* SrCdSn (P63mc): WC density of states within about 0.2 eV of the Fermi energy 0.104 states/eV per atom
* PtZrSi (Pnma): LDA (remark: doubtful: it includes the strain energy of another functional's geometry) formation enthalpy -1.22 eV/atom
* half-Heusler PdTiGe, +1.5% biaxial strain parallel to (110): vdW-DF-C09 theoretical minimum direct band gap 1.261 eV
* Mg5SeS2Te2 (Imm2): PET-MAD-S 1.6 (machine-learned potential) VRH shear modulus G 17.58 GPa, E_VRH 46.69 GPa, maximum phonon frequency at Γ (simulation cell) 365.2 cm^-1, energy of mixing ΔE_mix (reference states: Mg5Se3Te2 and Mg5S3Te2, both in space group Imm2) 0.858 meV/atom, VRH Poisson's ratio 0.328, polycrystalline P-wave velocity 4.670 km/s
* CuPt2Zr (I4/mmm): PET-OMAD-S (machine-learned potential) minimum optical phonon frequency ω_min at the Γ point (imaginary modes negative) 113.7 cm^-1
* AuNiSr2P2 (P-6m2): PET-OMat-S (machine-learned potential) C44 33.58 GPa, VRH Poisson's ratio 0.287, polycrystalline P-wave velocity 4.325 km/s, S-wave velocity of the polycrystalline material 2.365 km/s, θD from elastic constants 280.1 K
* half-Heusler HfPtPb (F-43m): PBEsol (remark: doubtful) average ε∞ 19.74, lattice thermal conductivity (κxx + κyy + κzz)/3 at room temperature 9.293 W/(m K), lattice thermal conductivity (κxx + κyy + κzz)/3 at room temperature with one isotope per element 9.338 W/(m K), directionally averaged long-wavelength refractive index 4.443
* La2OSeF2 (R-3m): PBEsol C13 57.11 GPa, C33 160.2 GPa, C44 46.02 GPa, VRH Poisson's ratio 0.295, polycrystalline P-wave velocity 5.071 km/s, S-wave velocity of the polycrystalline material 2.735 km/s
* IrLa6O12 (R-3), +1.6% axial strain in the [0001] direction: r²SCANh average volume per atom 16.1 A^3/atom
* Sn2Ge3 (Imma): GFN1-xTB (tight binding) θD from elastic constants 218.5 K
* cubic BaZrO3 (Pm-3m), +2% uniaxial strain along [001]: rigid-ion Morse (force field) strain-induced change in total energy 5.850 meV/atom, uniaxial stress (tension positive) 6.115 GPa
* InY2Ge (Amm2), same cell size and shape as La2InGe: PBEsol theoretical energy band gap 0.00 eV
* HgAgFrS2 (I-4m2): PBEsol minimum optical phonon frequency ω_min at the Γ point (imaginary modes negative) 23.00 cm^-1
* AlCuIr2 (P4mm): r2SCAN formation enthalpy -0.23 eV/atom
* IrWO4 (Cmmm): mBEEF density of states within about 0.2 eV of the Fermi energy 0.235 states/eV per atom
* Ga2FeTe4 (P-42m): MACE-MPA-0 (machine-learned potential) (remark: not the ground state) bulk modulus 34 GPa
* Ga5As4Sb (Imm2), same cell size and shape as Al5As4Sb: r2SCAN minimum optical phonon frequency ω_min at the Γ point (imaginary modes negative) 58.01 cm^-1
* HfTiAuCu (P4mm): MS2 (remark: doubtful: it includes the strain energy of another functional's geometry) formation enthalpy -0.35 eV/atom
* Sn2GeSi5 (P3m1): PET-OMat-S (machine-learned potential) average volume per atom 24.4 A^3/atom
* AuPt2Hf (I4/mmm): PET-MAD-S 1.6 (machine-learned potential) minimum optical phonon frequency ω_min at the Γ point (imaginary modes negative) 108.5 cm^-1
* Zr2In2Ag2TeSe5 (Pm): HSE06 theoretical energy band gap 0.86 eV
* GaInAg2O4 (Pnnm): r2SCAN average volume per atom 13.3 A^3/atom
* ScInZr2B4 (Cmmm): r2SCAN average volume per atom 14.8 A^3/atom
* Sr5Se4Te (Immm), +3.6% axial strain in the [001] direction: r2SCAN a 4.427 Å, unit cell dimension b 6.356 Å, c-axis lattice parameter 23.31 Å, theoretical density 4.463 g/cc, mean nearest-neighbour distance 3.162 Å, minimum first-shell distance around Te 3.178 Å
* CaYLiS3 (C2/m): PBEsol theoretical minimum direct band gap 1.608 eV
* Fe2LaGe2 (I4/mmm), -0.8% axial strain in the [100] direction: TASK density of states within about 0.2 eV of the Fermi energy 0.669 states/eV per atom
* CuZrSi2 (P4/nmm): r2SCAN density of states within about 0.2 eV of the Fermi energy 0.388 states/eV per atom
* Zn2Cd2MgSe5 (R3m): PBEsol CBM effective mass 0.09 m_0
* B3Al4P3As4 (R3m): PET-OMAD-S (machine-learned potential) (remark: without LO-TO splitting) ω_max(Γ) 703 cm^-1
* Bi2EuK3S6 (C2/m): PBEsol minimum optical phonon frequency ω_min at the Γ point (imaginary modes negative) 54.89 cm^-1
* GaAgAu2 (P4/mmm), same cell size and shape as Pd2AgGa: r²SCAN+rVV10 resistivity–mean free path product in the basal plane 8.202 10⁻¹⁶ Ω m², ρλ along the c-axis 9.677 10⁻¹⁶ Ω m²
* Mg2BaSe3 (Immm): PET-OMat-S (machine-learned potential) maximum phonon frequency at Γ (simulation cell) 276.4 cm^-1